First-principles data

Task: estimate the DFT-HSE06 result for a Sr atom occupying a La lattice site next to an Y atom occupying a La lattice site in hexagonal La₂O₃ [P3̄m1] (charge 0, spin 1/2, about C1 symmetry, nucleus: La with 7 O at 2.32 to 2.85 Å, 2.85 Å from the atom with the most spin) (remark: a lower, rearranged state exists; the isotropic part lacks core polarization).
Answer: smallest-magnitude principal value of the ¹³⁹La hyperfine tensor -12.1 MHz, principal ¹³⁹La hyperfine coupling of second-largest magnitude -12.3 MHz and lanthanum-139 principal hyperfine constant A_zz (largest in magnitude) 19.9 MHz